[Buckingham (force field)] brookite (TiO2), (010) surface, 13.8 Å film: E_surf = 2.2 J m⁻²; vs measured: TiO2 (brookite, Pbca): mean surface energy = 1 J/m² (calorimetry)
[r²SCAN] Li2S in P63/mmc, No. 194, (11-20) surface, 5.8 Å film: E_surf = 0.5 J m⁻²
[PBEsol] CaZn4Al2 in I4/mmm, (101) surface, 8.2 Å film: E_surf = 0.9 J m⁻²
[optPBE-vdW] Hf2NbVN4 in Cm, No. 8, (010) surface, 4.7 Å film (remark: doubtful: it includes the strain energy of another functional's geometry): E_surf = 2.7 J m⁻²
[r²SCAN] MgPb3S4 in R-3m, No. 166, (11-20) surface, 6.1 Å film: E_surf = 0.6 J m⁻²
[HSE06] ordered Ta0.5Nb0.5W0.5Mo1.5 in P21/m, No. 11, (001) surface, 8.5 Å film (remark: doubtful: it includes the strain energy of another functional's geometry): E_surf = 3.7 J m⁻²
[HSE06] Ti2CSb in P63/mmc, (11-20) surface, 8.0 Å film (remark: doubtful: it includes the strain energy of another functional's geometry): E_surf = 1.7 J m⁻²
[MS1] ordered PbSe0.4Te0.6 in R-3m, No. 166, (11-20) surface, 8.9 Å film (remark: doubtful: it includes the strain energy of another functional's geometry): E_surf = 0.2 J m⁻²
[LDA] NaRhF6 in Fm-3m, No. 225, (001) surface, 8.3 Å film (remark: doubtful: it includes the strain energy of another functional's geometry): E_surf = 0.2 J m⁻²
[r²SCAN] Ca6SeTe5 in C2/m, No. 12, (010) surface, 6.6 Å film: E_surf = 0.7 J m⁻²
[r²SCAN+SOC] Ta2AuAl in I4/mmm, No. 139, (100) surface, 9.7 Å film (remark: doubtful: it includes the strain energy of another functional's geometry): E_surf = 2.4 J m⁻²
[r²SCAN] Al5NP3As in Imm2, No. 44, (010) surface, 5.7 Å film (remark: doubtful: it includes the strain energy of another functional's geometry): E_surf = 1.1 J m⁻²
[TM] PtZnIn in F-43m, No. 216, (110) surface, 4.3 Å film (remark: doubtful: it includes the strain energy of another functional's geometry): E_surf = 1.1 J m⁻²
[BLYP] TaPd8 in I4/mmm, No. 139, (100) surface, 12.4 Å film (remark: doubtful: it includes the strain energy of another functional's geometry): E_surf = 1.2 J m⁻²
[LDA] HfTi2C in Cmmm, No. 65, (100) surface, 6.9 Å film (remark: doubtful: it includes the strain energy of another functional's geometry): E_surf = 2.1 J m⁻²
[PET-OMAD-S (machine-learned potential)] BaRh2Sn in P63/mmc, No. 194, (10-10) surface, 7.9 Å film: E_surf = 1.3 J m⁻²